DFT results

## fcc palladium (001) surface, thickness t = 5.8 Å
EAM (force field) results
surface energy σ: 1.4 J m⁻²
measured: Pd (fcc, Fm-3m): mean surface energy = 2.1 J/m²

## ditantalum pentoxide (space group Pbam, No. 55), Nb on the Ta site (Nb_Ta), site fraction 1/8
DFT-PBEsol results
length of lattice vector a: 5.690 Å
cell parameter along the b axis: 11.99 Å
c-axis length: 3.569 Å
mean dopant–neighbour distance over the 5 closest atoms: 1.921 Å
volume change per atom: -0.049 %

## ordered PtGe0.5Si0.5 (space group Pmc2_1, No. 26)
PET-OMat-S (machine-learned potential) results
atomic volume: 16 Å³ per atom

## Bi2In2As3Br3 (space group Cm), sheet, 2 layers
DFT (LDA) results
remark: doubtful
electron work function: 5.3 eV

## NaCrSe2 (space group R-3m), (11-20) surface, 7.4 Å film
DFT-HSE06 results
maximum spin magnetic moment on a single atom: 3.279 μB

## MgBe3O4 (010) surface (space group Cm, No. 8), thickness t = 7.1 Å
DFT-r2SCAN results
computed min. direct gap: 4.605 eV

## SnPtSe4 (space group C2/c, No. 15)
PBE+D3(BJ) results
mean spacing of neighbouring layers: 5.438 Å

## In2NAs (space group Pmn21), (100) surface, 5.8 Å film
DFT-PBEsol results
electron affinity: 4.5 eV

## rutile (titanium(IV) oxide), (001) slab, thickness t = 8.9 Å
DFT-PBEsol results
remark: doubtful: it includes the strain energy of another functional's geometry
surface energy σ: 1.3 J m⁻²
measured: TiO2 (rutile, P42/mnm): mean surface energy = 2.2 J/m² (anhydrous surface)

## ordered HgSe0.5Te0.5 (11-20) surface (space group P3m1, No. 156), thickness t = 8.8 Å
DFT (LDA) results
electron affinity: 4.6 eV

## ordered CaSe0.5Te0.5 (space group R-3m, No. 166)
DFT (LDA) results
formation energy: -2.0 eV atom⁻¹

## ordered CuIn0.5Ga0.5O2 (11-20) surface (space group P-3m1, No. 164), thickness t = 6.3 Å
DFT (LDA) results
remark: doubtful: it includes the strain energy of another functional's geometry
surface energy σ: 1.0 J m⁻²